Computed values

Q: What does DFT (r2SCAN) give for La$_2$Rh$_3$Sb$_2$ in I2$_1$3?
A: The electronic density of states at the Fermi level N(E$_F$) is 0.42 per eV per atom.

Task: estimate the DFT (r2SCAN) result for YNiRhGa$_2$ in I$\bar{4}$m2.
Answer: electronic density of states at the Fermi level N(E$_F$) 0.46 per eV per atom